DFT results

We ran HSE06@PBE on a nanosheet of Ge2PBr (uniaxially strained by +2.4% along a shortest lattice vector) and found that its calculated smallest direct gap is 1.622 eV.

When wurtzite aluminum antimonide (+1.2% biaxial strain parallel to (0001)) is calculated with PBE, the calculated smallest direct gap is 0.765 eV. In the lab, unstrained AlSb (zincblende, F-43m) shows a smallest direct gap of 2.32 eV (77 K, optical).

When WSeTe (P-6m2) is calculated with HSE06@PBE, the calculated smallest direct gap is 1.224 eV.

We ran LDA on a nanosheet of W3S5Te (both in-plane lattice constants changed by +1.5%) and found that its calculated smallest direct gap is 1.687 eV.